When a (11-20) slab of ordered Cd0.5Zn0.5O (space group R3m, #160) (film thickness 6.9 Å) is calculated with CHGNet 0.3.0 (machine-learned potential), the surface energy is 0.5 J/m2.
When a (110) slab of chalcopyrite ZGP (space group I-42d, #122) (film thickness 7.8 Å) is calculated with PET-OMat-S+D3(BJ) (machine-learned potential), the surface energy is 1.0 J/m2.
We ran DFT (PBE) on a (110) slab of TiGeSi (space group F222, #22) (film thickness 4.3 Å) and found that its surface energy is 1.6 J/m2.
When a (010) slab of PdNiSi2 (space group Pmc21, #26) (film thickness 11.7 Å) is calculated with DFT (PBE) (remark: doubtful: it includes the strain energy of another functional's geometry), the surface energy is 1.7 J/m2.
We ran CHGNet 0.3.0 (machine-learned potential) on a (10-10) slab of hcp yttrium (film thickness 12.5 Å) and found that its surface energy is 0.6 J/m2.
When a (110) slab of HP3-silicon disulfide (film thickness 7.6 Å) is calculated with TPSS (remark: doubtful: it includes the strain energy of another functional's geometry), the surface energy is 0.5 J/m2.
When a (101) slab of PtPb4 (space group P4/nbm, #125) (film thickness 4.4 Å) is calculated with PET-MAD-S 1.6 (machine-learned potential), the surface energy is 0.4 J/m2.
When a (100) slab of Ag3Al (space group I4/mmm, #139) (film thickness 4.0 Å) is calculated with EAM (force field), the surface energy is 1.0 J/m2.
When a (100) slab of NbWSi4 (space group C2/m, #12) (film thickness 8.0 Å) is calculated with PET-OMAD-S (machine-learned potential), the surface energy is 2.1 J/m2.
When a (100) slab of tantalum tetratelluride (TaTe4) (space group P4/mcc, #124) (film thickness 13.2 Å) is calculated with PET-MAD-S 1.6 (machine-learned potential), the surface energy is 0.1 J/m2.
When the (110) surface of chalcopyrite CuGaSe2 (space group I-42d) (3.9 Å film) is calculated with r2SCAN meta-GGA (remark: doubtful: it includes the strain energy of another functional's geometry), the surface energy is 0.4 J/m2.
When the (110) surface of zinc-blende CuCl (space group F-43m) (5.8 Å film) is calculated with PBE+D3(BJ) (remark: doubtful: it includes the strain energy of another functional's geometry), the surface energy is 0.1 J/m2.